Simulation summary

Crystal & Symmetry & System & Theory & Remark & Result \\
\hline
tetragonal perovskite BaTiO₃ & - & Y atom occupying a Ti lattice site & DD-RSH-CAM & the perfect host is probably unstable at 0 K; this method missed its lab check on levels & emission width at 300 K (electron capture at charge 0) 0.63 eV \\
zinc-blende GaAs & F-43m & N on As's site next to a vacancy of Ga, charge -2, spin 1/2, about C1 symmetry & hybrid DFT (HSE06) & - & net spin on all the As atoms 0.85 electrons; net spin on all the Ga atoms 0.15 electrons; net spin on all the N atoms 0.00 electrons \\
NiAl & Pm3̄m, No. 221 & V_Al–P complex, P next to 8 Ni and 6 Al & RPBE on rescaled r²SCAN geometries & not checked against measurements; the lone vacancy reconstructs, with one Ni atom moved from its own site to a site of Al & binding energy of interstitial P to the vacancy (positive if they attract, without zero-point energy) 4.66 eV; binding energy of interstitial P to the vacancy (positive if they attract, with zero-point energy from r2SCAN) 4.69 eV \\
Ru-atom interstitial in amorphous SiCN:H film material with hydrogen concentration of 39 at.% & - & Fermi level at mid-gap & PBEsol on r²SCAN geometries & not checked against measurements; the glass is a bond-switching model & most stable charge state 0.00 e \\